Computed values

* MgCd3Zn2Te4S2 (space group Cm): PBEsol ΔH_mix relative to MgCd3Zn2S6 (Cm) and MgCd3Zn2Te6 (Cm) 31.80 meV per atom, directionally averaged hole effective mass (harmonic mean) 0.263 m_0